formula & space group & system & theory & result & expt. \\
\hline
LaY$_{2}$N$_{3}$ & #139 & - & hybrid DFT (HSE06) & computed smallest direct gap 0.51 eV & - \\
KMgInAs$_{2}$ & #10 & - & HSEsol & mean atomic volume 26.8 Å³/atom & - \\
HfVBr$_{6}$ & #162 & - & r2SCAN+rVV10 & largest atom-resolved magnetic moment 2.42 μ_B; saturation magnetisation μ_0M_s 0.00 T; energetic preference for ferromagnetism over the lowest-lying alternative ordering -34 meV per magnetic atom & - \\
BaAlBO$_{4}$ & #82 & - & DFT (r2SCAN) & density ρ 4.19 g cm⁻³; cohesive energy E$_{c}$ 6.28 eV/atom & - \\
NaLi$_{2}$Zn$_{3}$P$_{3}$ & #156 & NSP calculation & r2SCAN+rVV10 & computed band gap 1.10 eV & - \\
NaYGeO4 & Pnma & - & DFT (r2SCAN) & density ρ 4.27 g cm⁻³; energy above the convex hull of competing phases -39 meV atom⁻¹; cohesive energy E$_{c}$ 5.61 eV/atom & NaYGeO4 (γ-Ca2SiO4 type, Pna21): density 4.15 g/cm³ (single crystal, X-ray density, X-ray diffraction) \\
Cu2MnTe2 & P-3m1 & - & r2SCAN+rVV10 & mean atomic volume 22.9 Å³/atom & - \\
MgBeSi2N4 & Pmn21 & - & DD-r2SCANH & energy by which the lowest direct gap exceeds the band gap with the DD-r2SCANH functional 0.02 eV & - \\
NaGd$_{2}$F$_{7}$ & #4 & - & DFT-PBE & mean atomic volume 13.9 Å³/atom & - \\
MgGaSbTe & #156 & - & hybrid DFT (HSE06) & computed band gap 0.53 eV & - \\
UAs$_{2}$ & #225 & - & DFT-PBE & density ρ 8.94 g cm⁻³; energy above the convex hull of competing phases 314 meV atom⁻¹; cohesive energy E$_{c}$ 4.42 eV/atom; density of states at the Fermi level 0.73 per eV per atom & - \\
C$_{4}$N$_{4}$Te$_{4}$ & #12 & - & r2SCAN with spin-orbit coupling & VB-edge spin splitting Δ$_{v}$ from r2SCAN 0.000 meV; α$_{R}$ (VBM, r2SCAN) 0.00 eV Å; r2SCAN spin splitting at the conduction band minimum 0.000 meV; Rashba coupling strength α$_{R}$ at the bottom of the conduction band in r2SCAN 0.00 eV Å; valence-band-edge valley splitting calculated with r²SCAN 0.000 meV & - \\